Computed values

Within r2SCAN meta-GGA, Ca2ZrRh4As3 [P-4m2, tetragonal] is found to have an unscreened Drude plasma energy of 2.66 eV, a lowest principal unscreened plasma frequency of 2.40 eV, a lowest plasmon frequency of 16.38 eV, a solar absorptivity of the opaque material of 51 %, a luminous transmittance T_lum for a 10 nm thin film of 29 % and a hyperbolic window width of 0.00 eV.
Mg2RhIn2 [I4_1/amd, tetragonal] was studied in r2SCAN meta-GGA, where its unscreened Drude plasma energy equals 5.83 eV, its lowest principal unscreened plasma frequency equals 4.50 eV, its lowest plasmon frequency equals 11.77 eV, its Q_LSP (−ε′/ε″) at 633 nm equals 0.52, its solar absorptivity of the opaque material equals 32 % and its luminous transmittance T_lum for a 10 nm thin film equals 28 %.
Mo6AlSi [Pm-3] was studied in r2SCAN meta-GGA, where its unscreened Drude plasma energy equals 5.13 eV, its lowest plasmon frequency equals 21.86 eV, its solar absorptivity of the opaque material equals 38 %, its luminous transmittance T_lum for a 10 nm thin film equals 13 % and its mean imaginary dielectric constant ε₂ due to interband transitions at wavelengths of 800 to 2500 nm equals 45.
TaPdPt3 [C2/c, monoclinic] was studied in r2SCAN meta-GGA, where its unscreened Drude plasma energy equals 3.60 eV, its lowest principal unscreened plasma frequency equals 2.86 eV, its solar absorptivity of the opaque material equals 40 %, its luminous transmittance T_lum for a 10 nm thin film equals 17 %, its hyperbolic window width equals 0.00 eV and its mean imaginary dielectric constant ε₂ due to interband transitions at wavelengths of 800 to 2500 nm equals 46.
CaLaRhPd [Amm2, orthorhombic] was studied in r2SCAN meta-GGA, where its unscreened Drude plasma energy equals 1.96 eV, its lowest principal unscreened plasma frequency equals 1.53 eV, its lowest plasmon frequency equals 10.25 eV, its solar absorptivity of the opaque material equals 44 %, its luminous transmittance T_lum for a 10 nm thin film equals 24 % and its hyperbolic window width equals 0.00 eV.
Within r2SCAN meta-GGA, Sc8Si3Te4S [R-3m, rhombohedral] is found to have an unscreened Drude plasma energy of 3.09 eV, a lowest principal unscreened plasma frequency of 2.45 eV, a lowest plasmon frequency of 16.62 eV, a solar absorptivity of the opaque material of 59 %, a luminous transmittance T_lum for a 10 nm thin film of 39 % and a hyperbolic window width of 0.02 eV.
Within r2SCAN meta-GGA, Y2Au4ZnIn [P4/mmm] is found to have an unscreened Drude plasma energy of 6.16 eV, a lowest principal unscreened plasma frequency of 6.08 eV, a lowest plasmon frequency of 12.27 eV, a Q_LSP (−ε′/ε″) at 633 nm of 1.5, a solar absorptivity of the opaque material of 26 % and a luminous transmittance T_lum for a 10 nm thin film of 41 %.
La5Ru2Ag [I4/mcm, tetragonal] was studied in r2SCAN meta-GGA, where its unscreened Drude plasma energy equals 2.59 eV, its lowest principal unscreened plasma frequency equals 2.45 eV, its lowest plasmon frequency equals 10.60 eV, its Q_LSP (−ε′/ε″) at 633 nm equals 0.27, its solar absorptivity of the opaque material equals 37 % and its luminous transmittance T_lum for a 10 nm thin film equals 21 %.
Within r2SCAN meta-GGA, Pt2GaCrO8 [Cmmm, orthorhombic] is found to have an unscreened Drude plasma energy of 1.54 eV, a lowest principal unscreened plasma frequency of 1.20 eV, a lowest plasmon frequency of 8.95 eV, a solar absorptivity of the opaque material of 74 %, a luminous transmittance T_lum for a 10 nm thin film of 69 % and a hyperbolic window width of 0.00 eV.
Within r2SCAN meta-GGA, La3CuN [Pnma, orthorhombic] is found to have an unscreened Drude plasma energy of 2.36 eV, a lowest principal unscreened plasma frequency of 2.02 eV, a lowest plasmon frequency of 11.37 eV, a Q_LSP (−ε′/ε″) at 633 nm of 0.42, a solar absorptivity of the opaque material of 44 % and a luminous transmittance T_lum for a 10 nm thin film of 37 %.
Ca3Zn9Al2 [Immm] was studied in r2SCAN meta-GGA, where its unscreened Drude plasma energy equals 4.72 eV, its lowest principal unscreened plasma frequency equals 4.16 eV, its lowest plasmon frequency equals 12.13 eV, its Q_LSP (−ε′/ε″) at 633 nm equals 0.63, its solar absorptivity of the opaque material equals 30 % and its luminous transmittance T_lum for a 10 nm thin film equals 21 %.
Within r2SCAN meta-GGA, Pt2PdSi [Cmcm, orthorhombic] is found to have an unscreened Drude plasma energy of 5.30 eV, a lowest principal unscreened plasma frequency of 4.93 eV, a lowest plasmon frequency of 18.64 eV, a Q_LSP (−ε′/ε″) at 633 nm of 0.20, a solar absorptivity of the opaque material of 39 % and a luminous transmittance T_lum for a 10 nm thin film of 27 %.